With r2SCAN, we obtain for a C substitutional on Be in wurtzite beryllium oxide (q = -4, off-site relaxation to a geometry resembling C_i + neighboring vacancy) a C–Be distance (4th nearest Be among the neighbors of C and of its original site) of 1.72 Å, a C–Be stretching force constant for the 4th nearest Be among the neighbors of C and of its initial site of 8.3 eV/Å², a 2nd shortest C–O distance, counting neighbors of C and of its unrelaxed position of 2.81 Å, a longitudinal force constant between C and the 2nd nearest of the O atoms neighboring it or its starting site of 3.1 eV/Å², a C···O contact distance for the 3rd to 4th closest of the O atoms adjacent to C or to its site before relaxation of 3.04 Å and a C–O stretching force constant for the 3rd to 4th nearest O among the neighbors of C and of its initial site of 0.1 eV/Å².